{"formula": "clean (110) facet of W", "case": "tricarbonyl(cycloheptatriene)molybdenum adsorbed on a full inhibitor layer of pyridine (bound by pyridine → C5H4N* + ½ H2; 4.7 per nm²), less one molecule per cell,, 1.48 nm² cell", "xc": "r²SCAN+rVV10", "closest-contact distance r_min from adsorbate H to inhibitor H [angstrom]": 2.10, "h(Mo) of the precursor above the uppermost heavy atom of the unperturbed layer [angstrom]": 2.1, "Bader charge of the adsorbate [e]": -0.05}
{"formula": "clean (0001) facet of Ru", "case": "(cyclopentadienyl)tris(dimethylamido)hafnium adsorbed on a full inhibitor layer of octylphosphonic acid (bound by OctPO3H2 → PC8H18O3* + ½ H2; 5.7 per nm²), less one molecule per cell,, 1.57 nm² cell", "xc": "r²SCAN+rVV10", "remark": "the reference layer relaxed to a lower form", "closest-contact distance r_min from adsorbate H to inhibitor H [angstrom]": 2.29, "h(Hf) of the precursor above the uppermost heavy atom of the unperturbed layer [angstrom]": 1.2, "Bader charge of the adsorbate [e]": 0.01}
{"formula": "pristine TiN(100)", "case": "(1,3-cyclohexadiene)(p-cymene)ruthenium adsorbed on a full inhibitor layer of acetylacetone (enol) (bound by Hacac → C5H7O2* + ½ H2; 3.4 per nm²), 1.78 nm² cell", "xc": "r²SCAN+rVV10", "remark": "its electronic state is in doubt", "closest-contact distance r_min from adsorbate H to inhibitor H [angstrom]": 2.14, "h(Ru) of the precursor above the uppermost heavy atom of the unperturbed layer [angstrom]": 3.8, "Bader charge of the adsorbate [e]": 0.00}